a (100)-oriented Ba₂InO₃F surface (space group No. 129) (10.4 Å thick film) was studied in sX-LDA, where its CBM depth below vacuum equals 2.37 eV. A neutral Sn vacancy in AgSn4 (space group C2/m) (30-atom cell) was studied in LAK, where its density of electronic states g(E) within roughly 0.4 eV on either side of the Fermi level equals 0.404 states/eV per atom. Within r2SCAN, the (101) surface of Ba4AsP (space group P4/mmm) (8.8 Å film) is found to have an avg. NN distance rNN of 3.288 Å, a z_max − z_min of the slab's atomic positions of 6.625 Å and a minimum atomic pair distance r_min of 3.253 Å. Within r2SCAN, a (101̄0)-oriented Fe₂PtNi surface (space group No. 166) (6.0 Å thick film) is found to have a net magnetization of 1.81 Bohr magnetons per atom. Within vdW-DF2, a (010)-oriented SrCuBiS₃ surface (space group No. 11) (7.9 Å thick film) is found to have an IP of 4.78 eV. A neutral Ir-site vacancy (V_Ir) (next to 11 Ir and 1 Pt) in Ir₈Pt (space group No. 139) (27 atoms per supercell) was studied in r2SCAN, where its density of electronic states g(E) within roughly 0.4 eV on either side of the Fermi level equals 0.971 states/eV per atom. Mg2Rh9Zn (space group P4/mmm) was studied in HSE06, where its density of electronic states g(E) within roughly 0.4 eV on either side of the Fermi level equals 0.664 states/eV per atom. a (110)-oriented LaCoPdSb₂ surface (space group No. 129) (6.8 Å thick film) was studied in PBEsol, where its surface formation energy equals 1.14 J/m^2. Within HISS+SOC, a film, in (010) orientation, of Ni₂GaP (ca. 8 Å thick, in the ordered crystal's own setting, outermost P sites occupied by As) is found to have a density of electronic states g(E) within roughly 0.2 eV on either side of the Fermi level of 0.358 states/eV per atom. Within r²SCAN+SOC, the (11-20) surface of Pt2SnBi (space group P-6m2) (4.2 Å film) is found to have a surface formation energy of 0.57 J/m^2. Within PET-MAD-S 1.6 (machine-learned potential), AuSnSb2 (space group I-42d) (remark: without LO-TO splitting) is found to have an ω_max(Γ) of 173 1/cm. Within PBEsol, Sn₃Si₅C₂Ge₆ (space group No. 1) is found to have a length of lattice vector a of 3.851 Å, a lattice parameter b of 6.743 Å and a cell parameter along the c axis of 12.69 Å. Ba₈Au₂P₂TeSeS₂ (space group No. 6) was studied in PBEsol, where its ΔEf equals -1.37 eV/atom. Within r²SCAN+rVV10, a (100)-oriented YCo₂AlC surface (space group No. 63) (3.8 Å thick film) is found to have a surface formation energy of 2.23 J/m^2. The neutral H interstitial (Hᵢ) in Ta₈Pt (space group No. 139) (27 atoms per supercell) was studied in HSE06, where its density of electronic states g(E) within roughly 0.4 eV on either side of the Fermi level equals 0.586 states/eV per atom. Within r2SCAN, Cu substituting for Si in CsCl-type RuSi (space group Pm-3m) (1 in 16) is found to have a density of electronic states g(E) within roughly 0.4 eV on either side of the Fermi level of 0.216 states/eV per atom. A film, in (101̄1) orientation, of Zr₃O₂ (roughly 12 Å in thickness, outermost Zr sites occupied by Ti) was studied in HSE06, where its net magnetization equals 0.08 Bohr magnetons per atom. Within BEEF-vdW, a (100)-oriented Ta₂NbGa₂ surface (space group No. 127) (6.8 Å thick film) is found to have a work function φ of 4.49 eV. a (110)-oriented NaO surface (space group No. 64) (6.4 Å thick film) was studied in N12-SX, where its IP equals 4.11 eV. Within r2SCAN, Cd incorporated on the La sublattice (Cd_La) in fergusonite LaNbO₄ (space group No. 15) (1 of 4 replaced) is found to have a net spin magnetisation per cell of 1 μB and a maximum spin magnetic moment on a single atom of 0.122 μB. La incorporated on the Y sublattice (La_Y) in YScCu₂O₂Se₂ (space group No. 99) (1 of 4 replaced) was studied in HISS+SOC, where its calculated widest DOS gap near the Fermi level EF equals 2.341 eV and its calculated E_gap (HOMO-LUMO) equals 2.341 eV. Ba incorporated on the Ca sublattice (Ba_Ca) in Sr₂CaTaO₆ (space group No. 14) (1 of 4 replaced) was studied in PBEsol, where its substitutional energy equals 1.36 eV. Within BLYP, the (001) surface of TiVGe (space group P4/nmm) (21.0 Å film) (remark: doubtful: it includes the strain energy of another functional's geometry) is found to have a surface formation energy of 1.54 J/m^2. Within PBEsol, a 2D sheet of PbZnTe₂ (space group No. 156) (2-layer-thick film) (remark: doubtful) is found to have a CBM depth below vacuum of 4.50 eV. Within HSE06, a (112̄0)-oriented TiNb₃CN₃ surface (space group No. 160) (4.6 Å thick film) (remark: doubtful: it includes the strain energy of another functional's geometry) is found to have a surface formation energy of 2.82 J/m^2. a (110)-oriented Ti₂Pd₃ surface (space group No. 63) (17.8 Å thick film) was studied in PBEsol, where its work function φ equals 3.98 eV. A neutral B interstitial in Ti3FePd12 (space group P-6m2) (48-atom cell) was studied in PBEsol (remark: doubtful), where its net spin magnetisation per cell equals 13.29 μB. Li incorporated on the Au sublattice (Li_Au) in Ti₄AuC₂As (space group No. 187) (1 of 4 replaced) was studied in rMS-RPBEl (remark: doubtful: it includes the strain energy of another functional's geometry), where its substitutional energy equals 1.03 eV. AgCu₂ (space group No. 151) was studied in AM05, where its density of electronic states g(E) within roughly 0.2 eV on either side of the Fermi level equals 0.241 states/eV per atom. Within r2SCAN, P incorporated on the N sublattice (P_N) (next to 3 Nb and 3 Zr) in Zr₂TaNb₃N₆ (space group No. 6) (1 of 12 replaced) is found to have a density of electronic states g(E) within roughly 0.4 eV on either side of the Fermi level of 0.330 states/eV per atom. ScGeO (space group P4/nmm) was studied in r2SCAN, where its length of lattice vector a equals 3.711 Å and its cell parameter along the c axis equals 6.809 Å. Within PBEsol, B incorporated on the C sublattice (B_C) (next to 3 Hf and 3 Ti) in HfTi₃C₂Se₂ (space group No. 156) (1 of 8 replaced) is found to have a substitutional energy of 0.65 eV.